[transition-state theory on HSE06-D3(BJ)//r2SCAN+rVV10] dried a-SiO2 with strained, exposed Si sites and 1.4 free OH/nm², reaction PH2(tBu) → PH2* + tBu* (opening one of the surface's Si-O bonds; PH2(tBu) = (tert-butyl)phosphine), at a gas pressure of 10 Pa, in a 1.45 nm² simulation cell (remark: r2SCAN+rVV10 missed its lab check on sticking probabilities; one patch of a glass that a learned potential made; the product can fall back, so it assumes a further step that takes 1 s; the slab has a lower form; with estimated vibrations): log10 of the net rate per site in s⁻¹, ignoring competing reactions (150 °C) = -9.0, log10 of the net rate per site in s⁻¹, ignoring competing reactions (250 °C) = -6.2, log10 of the net rate per site in s⁻¹, ignoring competing reactions (350 °C) = -7.0, log10 of the net rate per site in s⁻¹, ignoring competing reactions (450 °C) = -7.8
[rev-vdW-DF2//r2SCAN+rVV10] NH2 on Si(100)-(2×1) with each dimer atom capped by a single H, coverage 0.85 per nm², reacted: its N on 2 Si, inserted into a surface bond, and in the surface 1 Si-Si bond opened (remark: not checked against measurements; electrons probably enter the slab's conduction band, so it's sensitive to the cell and method; other products may be lower): reactive adsorption energy from the gas (negative if exothermic) = -2.23 eV